Simulation summary

Compound	Space group	Functional	Result
AlPd5V	P4/mmm	r2SCAN	ωp 3.72 eV; rms Fermi velocity ⟨v_F²⟩^(1/2) 4.79 ×10⁵ m/s; ρλ 17.5 ×10⁻¹⁶ Ω m²; ħω_p,min 2.31 eV; largest intraband plasma frequency 4.25 eV; resistivity × MFP along the best axis 13.8 ×10⁻¹⁶ Ω m²
Ag3BaCa	Cmcm	r2SCAN	nearest-neighbour spacing d(Ag–Ag) 2.80 Å; minimum Ca–Ag interatomic distance 3.13 Å; minimum Ba–Ag interatomic distance 3.48 Å